Calculated properties

compound	symmetry	system	functional	remark	result	experimental value
ordered SnS$_{1.5}$Te$_{0.5}$	P3m1	-	LDA	-	N(E) within ~0.4 eV of E$_{F}$ 0.261 states/eV per atom	-
β-Sn(100) surface	I4$_{1}$/amd	d$_{slab}$ = 5.9 Å	GGA-PBE	-	specific surface energy 0.33 J m-2	Sn (I41/amd): mean surface energy = 0.685 J/m² (in Sn vapour, wire stretching)
Si6Ge5C	P1	-	GGA-PBEsol	-	average distance between C and its 4 nearest neighbours 1.999 Å	-
Ag3 Sb1(100) surface	Pmmn	d$_{slab}$ = 9.6 Å	GGA-PBEsol	-	specific surface energy 0.65 J m-2	-
Hg1 Mg1 Te3 Zn1(11$\bar{2}$0) surface	P3m1	d$_{slab}$ = 9.0 Å	HSE06@PBE	-	calculated energy gap 2.20 eV	-
bcc Fe	Im-3m	(001) surface, 11.3 Å film	r²SCAN	-	work function φ 3.76 eV	work function = 4.68 eV (bcc, single crystal, (001) face)
ordered Ga$_{0.4}$Al$_{0.6}$(010) surface	C2/m	d$_{slab}$ = 7.4 Å	SevenNet-l3i5 (machine-learned potential)	-	specific surface energy 0.56 J m-2	-
Pt1 Rh1(11$\bar{2}$0) surface	R$\bar{3}$m	d$_{slab}$ = 6.9 Å	GGA-PBE	-	calculated energy gap 0.00 eV	-
Ga4AlP5	R3m	(11-20) surface, 7.7 Å film	PET-MAD-S 1.6+D3(BJ) (machine-learned potential)	-	specific surface energy 1.06 J m-2	-
ordered SnAs$_{0.5}$P$_{0.5}$	P4/mmm	-	PBE+D3(BJ)	-	N(E) within ~0.4 eV of E$_{F}$ 0.341 states/eV per atom; ΔE$_{mix}$ vs. Fm$\bar{3}$m SnP and Fm$\bar{3}$m SnAs 15.47 meV/atom; G$_{H}$ 41.34 GPa; Hill Young's modulus E$_{H}$ 104.6 GPa; Poisson's ratio (Voigt–Reuss–Hill average) 0.265; longitudinal sound speed in the polycrystalline material 4.538 km/s	-
Al1 As1 Ga1 P1	I2$_{1}$2$_{1}$2$_{1}$	Sn-on-As substitution, 1 out of 8	GGA-PBE	-	unit-cell parameter a 5.632 Å; length of lattice vector b 5.632 Å; cell length c 11.38 Å; average distance from the impurity site to the 4 nearest atoms 2.628 Å; relative change in mean atomic volume 1.665 %	-
S3 Se3 Sn2 V1	Cm	free-standing 2D crystal, 1L nanosheet	r2SCAN+rVV10	doubtful	VBM depth below vacuum 5.91 eV	-
Fe1 Ni1 Pt2	P4/mmm	Cu-on-Fe substitution, 25% Cu doping	GGA-PBE	-	unit-cell parameter a 3.866 Å; cell length c 3.663 Å; average distance from the impurity site to the 12 nearest atoms 2.698 Å; relative change in mean atomic volume -0.485 %	-
GaAl2As3	Imm2	(010) surface, 12.2 Å film	r²SCAN	-	VBM depth below vacuum 5.43 eV	-
Hf4 S6 Ta1 Te4	P$\bar{3}$m1	neutral native Te interstitial, 45-atom supercell, referenced to the pure elements	PET-MAD-S 1.6 (machine-learned potential)	doubtful: it includes the strain energy of another functional's geometry	formation energy 3.21 eV	-
Ge3 Pd5 Pt1	Amm2	-	MACE-MPA-0 (machine-learned potential)	-	G$_{H}$ 43.12 GPa; Hill Young's modulus E$_{H}$ 118.7 GPa	-